Simulation summary

formula & case & theory & remark & E(cation//cation) − E(cation//neutral) [eV] \\
\hline
gaseous AlF(OH)2 & name: fluorodihydroxoaluminium & ωB97M-V//ωB97X-D3(BJ) & - & -0.79 \\
gaseous BH(OH2) & name: aquahydridoboron & ωB97M-V//ωB97X-D3(BJ) & a structure keeps a stray imaginary mode; the neutral has a lower form & -0.59 \\